Calculated properties

Zr3MnO in Pm-3m, #221 was studied in HISS, where its frequency of the lowest Γ-point optical mode (negative values denote imaginary frequencies) equals 165.9 cm^-1.